LuCoF6 [R-3]
functional: PBEsol+U
average DOS within approximately ±0.2 eV of the Fermi level: 0.950 states/eV per atom
near-EF spin polarization: -100 %
maximum spin magnetic moment on a single atom: 3.276 μ_B

ZnTa₃ [Pm-3n, No. 223]
functional: HSE06
average DOS within approximately ±0.2 eV of the Fermi level: 0.853 states/eV per atom